With r2SCAN+rVV10, we obtain for CsHfPS5 (space group P-1) a mean Bader charge on cesium atoms of 0.83 e, a mean Bader charge on hafnium atoms of 2.22 e, a mean Bader charge on phosphorus atoms of 1.64 e and a mean Bader charge on sulfur atoms of -0.94 e.

With r2SCAN meta-GGA, we obtain for hexagonal Ge2 K3 Nb3 O13 (space group P6̄2m) a mean Bader charge on potassium atoms of 0.87 e, a mean Bader charge on germanium atoms of 2.50 e, a mean Bader charge on niobium atoms of 2.94 e and a mean Bader charge on oxygen atoms of -1.26 e.

With r2SCAN meta-GGA, we obtain for tetragonal Pd2 Y3 Zn1 (space group P4/mmm) a mean Bader charge on yttrium atoms of 1.59 e, a mean Bader charge on palladium atoms of -1.72 e and a mean Bader charge on zinc atoms of -1.34 e.

With r2SCAN meta-GGA, we obtain for hexagonal Cr3 Nb2 Si1 (space group P6₃/mmc) a mean Bader charge on niobium atoms of 0.81 e, a mean Bader charge on chromium atoms of -0.16 e and a mean Bader charge on silicon atoms of -1.14 e.